Task: estimate the rSCAN result for MgPd3Cu2 in P-3m1 (+4.5% biaxial strain in the (10-10) plane, other dimensions held).
Answer: mean density of states in a window of roughly ±0.2 eV centred on EF 0.211 states/eV per atom, strain energy 50.28 meV atom⁻¹ and average in-plane stress (tensile positive) 11.52 GPa

Task: estimate the vdW-DF-C09 result for Zn2CuCaSe4 in No. 121 (+2.4% [110] uniaxial strain, lateral dimensions fixed) (remark: doubtful: the average over energy may be far from the value at the Fermi level itself, and can even change the other way).
Answer: mean density of states in a window of roughly ±0.2 eV centred on EF 0.981 states/eV per atom

Task: estimate the GGA-PBEsol result for FeMnNbSc in No. 131 (ε_biax = +4.5% in the (001) plane, all other strains zero).
Answer: mean density of states in a window of roughly ±0.2 eV centred on EF 0.950 states/eV per atom, spin polarization near the Fermi level -61.23 %, largest atomic spin magnetic moment 0.705 μB, strain energy 66.66 meV atom⁻¹ and average in-plane stress (tensile positive) 15.23 GPa

Q: What does LDA give for FeS in P-6m2 (on the lattice of TiS)?
A: The mean density of states in a window of roughly ±0.2 eV centred on EF is 0.883 states/eV per atom, the average electron speed at the Fermi level is 3.462 10⁵ m/s, the spin polarization near the Fermi level is -14.50 % and the largest atomic spin magnetic moment is 2.397 μB.
Experiment gives unstrained FeS (hexagonal) an ordered moment of 4 μB (for Fe, neutron diffraction).